[PBEsol] MgTiIrAl in F-43m, #216 (remark: doubtful): static k value = 39
[PBEsol] yttrium fluorosulfide in Pnma, #62, biaxially strained by -3% in the (001) plane: static k value = 12
[PBEsol] SrLa2S2H4 in I4/mmm, #139: static k value = 14
[r2SCAN] La3NOS2 in C2/m, #12: static k value = 18
[r2SCAN] β-gallium(III) selenide in Cc, #9, biaxially strained by +1.6% in the (001) plane, cell otherwise fixed: static k value = 10
[PBEsol] ZnIn2S2Se2 in P1 (remark: doubtful): static k value = 11
[PBEsol] K4BrCl3 in Imm2, #44: static k value = 4
[r2SCAN] ScAgSeTe in R-3m, #166, at 0.5 GPa: static k value = 25
[SOGGA] CdSiN2 in I-42d, #122, biaxially strained by +2.4% in the (001) plane: static k value = 12
[r2SCAN] Be2Al2Si2P5N in P1: static k value = 11
[r2SCAN] Ga2Al3P3As2 in Imm2, #44, at 2 GPa: static k value = 10
[PBEsol] Al2SSe2 in Cc, +2% biaxial strain in the (010) plane, other dimensions held: static k value = 9
[PBEsol] CsRbHgGeSe4 in I222, #23: static k value = 10
[r2SCAN] CsTlO2 in R-3m, #166, biaxially strained by -1.5% in the (0001) plane: static k value = 15
[PBEsol] In2GaAl2N5 in R3m, +2% uniaxial strain along [1-100], other dimensions held (remark: doubtful): static k value = 12
[PBEsol] NaBi2TaO6 in R3, #146, biaxially strained by +3% in the (10-10) plane, cell otherwise fixed: static k value = 29
[r2SCAN] K2Cu2SSe in Amm2, #38: static k value = 8
[PBEsol] PbTi2SnO6 in Amm2, #38 (remark: doubtful): static k value = 38
[r2SCAN] Na2PbBr4 in Cmmm: static k value = 9
[PBEsol] MgZn3Se2Te2 in Amm2, #38 (remark: doubtful): static k value = 10
[PBEsol] TaIrSi in F-43m, #216: static k value = 25
[r2SCAN] GaO in Imm2, -1% uniaxial strain along [010]: static k value = 8
[r2SCAN] Zn5STe4 in I-4, #82: static k value = 10
[PBEsol] HfRhP in F-43m, #216 (remark: doubtful): static k value = 21
[r2SCAN] Mg5S2Te3 in I-4m2, #119, +1.8% shear deformation between [110] and [001]: static k value = 7
[r2SCAN] MgZnCuInS4 in I-4, +6.75% shear strain between [001] and [110] (remark: doubtful): static k value = 9
[PBEsol] Zr2Ti2Pd3PtSi4 in Fmm2, #42 (remark: doubtful): static k value = 23
[r2SCAN] LuInGa2N4 in I-4, #82: static k value = 11
[BLYP+U] BeZn2S3 in Imm2, #44: static k value = 9
[r2SCAN] orthorhombic barium disilicide in Pnma, #62 (remark: doubtful): static k value = 17
[r2SCAN] SrSbBiO6 in P312, #149, uniaxially strained by +3% along [11-20], zero transverse strain: static k value = 10
[PBEsol] Al4InP3Se3 in Pmm2 (remark: doubtful): static k value = 10